Q: What does DFT-r2SCAN give for CuAgGaAlO4 in I-4 (remark: doubtful: the cell and its end members may not have kept one structure)?
A: The energy of mixing ΔE_mix (reference states: Ag2GaAlO4 and Cu2GaAlO4, both in space group I-4) is 20.87 meV atom⁻¹.